Calculated properties

HSE06 gives the (11-20) surface of Ga3Al2P2Sb3 in R3m (8.3 Å film) an ionization energy of 5.30 eV.
HSE06 predicts that a 2D sheet of In7GaSe8 (remark: doubtful) has an ionization energy of 6.40 eV.
GGA-PBEsol predicts that the (11-20) surface of YTlGeBr6 in P312 (7.2 Å film) has an ionization energy of 6.60 eV.
GGA-PBEsol predicts that the tetragonal CsCdAs(100) surface in P4/nmm (t_film = 11.5 Å) has an ionization energy of 2.97 eV.
HISS predicts that the tetragonal BaMgO2(100) surface in P4/nmm (t_film = 7.8 Å) has an ionization energy of 5.29 eV.
r²SCAN gives the orthorhombic InAl2AsSb2(010) surface in Imm2 (t_film = 19.4 Å) an ionization energy of 5.12 eV.
rMS-RPBEl gives the rhombohedral SnHgS2(11-20) surface in R-3m (t_film = 7.3 Å) an ionization energy of 5.49 eV.
r2SCAN+D4 gives the (010) surface of Na2TlAs in P21/m (9.1 Å film) an ionization energy of 3.33 eV.
GGA-PBEsol gives the (100) surface of CuAsO4 in I41md (9.5 Å film) an ionization energy of 7.45 eV.
r2SCAN+SOC gives a (110)-oriented surface of tetragonal CdF2 (cadmium fluoride) in P42/mnm (t_film = 7.2 Å) an ionization energy of 8.55 eV. As measured, CdF2 (Fm-3m) has an ionisation energy of 11.7 eV (photoemission threshold, Ar-sputtered and annealed surface, UPS).
r²SCAN predicts that the hexagonal NaBeP(11-20) surface in P63/mmc (t_film = 9.2 Å) has an ionization energy of 4.84 eV.
HSE06 predicts that the (001) surface of Ca2NbN3 in C2/c (10.5 Å film) has an ionization energy of 4.11 eV.